DFT results

r²SCAN+rVV10 run on PtSn15Te16 (space group Im-3m) finished: cell volume per atom = 30.8 A^3/atom
r²SCAN run on B2 LuZn (space group Pm-3m), (211) surface finished: surface energy = 1.44 J/m2
r²SCAN+rVV10, for its lowest face run on Sb4SiSe4 (space group P-3m1) finished: γ_s = 0.18 J/m2
r²SCAN run on La2MgIrO6 (space group P21/c), neutral vacant O site, oxygen-rich environment finished: ΔE_f = 4.15 eV
r²SCAN run on ScRh3Si2 (space group Imma) finished: ΔH_f = -1.02 eV/atom
r²SCAN run on Ga2SnO4 (space group Ama2) finished: computed band-gap energy = 3.49 eV
r²SCAN run on TlAgCd2Se4 (space group I-42m), neutral vacant Se site finished: net magnetic moment of the vacancy supercell relative to the pristine supercell = 0.00 μB
r²SCAN run on Er3InSe2 (space group Immm) finished: rigidity modulus = 43 GPa, Young modulus = 108 GPa
r²SCAN run on α-MnAs(10-10) surface (space group P63/mmc) finished: surface energy = 0.88 J/m2
r²SCAN run on CaBiTaO5(2 1 -1) surface (space group P21/c) finished: IP = 6.34 eV
r²SCAN+rVV10 run on Heusler Co2TaGa(3 3 1) surface finished: surface energy = 3.10 J/m2
HSEsol run on Cs4Sc4NbP7S28 (space group P1) finished: ΔH_f = -1.03 eV/atom
r²SCAN run on MgZnTi2O6 (space group R3), neutral O vacancy finished: net magnetic moment of the vacancy supercell relative to the pristine supercell = 0.00 μB
RPBE run on TiFeCoAl (space group F-43m), (110) surface finished: ΔE_ads(NH) at the RPBE level = -1.04 eV, ΔE_ads(NH2) at the RPBE level = -0.68 eV, difference in adsorption energies ΔΔE_ads(NH − NH2) at the RPBE level = -0.35 eV
r²SCAN run on CuAl7W12O48 (space group P1) finished: ΔH_f = -2.48 eV/atom
r²SCAN run on CaW2O6 (space group Pnma) (remark: the magnetic order is undecided) finished: net magnetization = 0.00 μB per atom